First-principles data

Mg2Ti3O8 (#186) was studied in DFT-r2SCAN, where its bulk modulus equals 153 GPa.

Within DFT-r2SCAN, NbCrB4 (P6/mmm) is found to have a bulk modulus of 251 GPa.

Y3Au2Ga9 (#71) was studied in DFT-r2SCAN, where its bulk modulus equals 90 GPa.

NbV2B4 (Immm) was studied in DFT-r2SCAN, where its bulk modulus equals 291 GPa.

Cs3MnO4 (#44) was studied in r2SCAN+U, where its bulk modulus equals 26 GPa.

Sr2Ag2Au (#12) was studied in DFT-r2SCAN, where its bulk modulus equals 38 GPa.

Y3Mg3IrCuAg (#174) was studied in DFT-r2SCAN, where its bulk modulus equals 67 GPa.

Within DFT-r2SCAN, Mg4Ag5Au (#12) is found to have a bulk modulus of 80 GPa.

Within DFT-r2SCAN, BaMgInGe2 (#119) is found to have a bulk modulus of 48 GPa.

ScFe10Si2 (Immm) was studied in DFT-r2SCAN, where its bulk modulus equals 149 GPa.

Within r2SCAN+rVV10, BaIn2P2 (#11) is found to have a bulk modulus of 47 GPa.

HfPd4Al3 (R-3m) was studied in DFT-r2SCAN, where its bulk modulus equals 167 GPa.

Within DFT-r2SCAN, MgPd7As2Te2 (#139) is found to have a bulk modulus of 107 GPa.

Within r2SCAN+rVV10, AgTeSe (#160) is found to have a bulk modulus of 54 GPa.

Within DFT-r2SCAN, Cs2CaH4 (#139) is found to have a bulk modulus of 16 GPa.

La2ScAl (#11) was studied in DFT-r2SCAN, where its bulk modulus equals 42 GPa.